## intermetallic LiAg3In [R-3m], slab: large
RPBE results
remark: −3.43 eV on another face
adsorption energy of OH less that of OOH by RPBE: -3.916 eV

## molybdenum boride (MoB) [I4_1/amd], (112) facet
PET-MAD, on structures that it relaxed and DFT didn't results
remark: on (112), next to B and Mo
barrier to splitting gaseous H2 by a learned potential, which relaxed the structures: 0.01 eV
barrier to splitting adsorbed H2 by a learned potential, which relaxed the structures: 0.42 eV
transition-state energy for splitting H2 by a learned potential, which relaxed the structures: 0.01 eV
energy of H2's fragments side by side by a learned potential, which relaxed the structures: -0.70 eV

## sodium molybdenum chloride (Na3MoCl6) [P-31c]
r2SCAN+rVV10 results
bulk modulus: 24 GPa

## Fe5Al4Si [P4/mmm]
r2SCAN results
net magnetic moment: 0.27 μB/atom

## silver cadmium gallium selenide (AgCd2GaSe4) [I-42m]
r2SCAN+rVV10 results
volume: 26.4 Å³/atom

## sodium indium aluminum telluride (NaInAl2Te4) [I422]
r2SCAN+rVV10 results
net magnetic moment: 0.00 μB/atom

## lead titanium tin oxide (PbTi2SnO6) [Amm2], element: O
GIPAW in r2SCAN-L, on the structure from r2SCAN results
mean shift of ¹⁷O: 499 ppm
largest span of ¹⁷O's shielding: 881 ppm

## gamma-brass Ag5Cd8 (110)
the study of adsorption in BEEF-vdW (on RPBE's structures) results
spread of the adsorption energy of O over BEEF-vdW's ensemble: 0.36 eV
spread of the adsorption energy of OOH over BEEF-vdW's ensemble: 0.35 eV
spread of the adsorption energy of O less that of OOH over BEEF-vdW's ensemble: 0.20 eV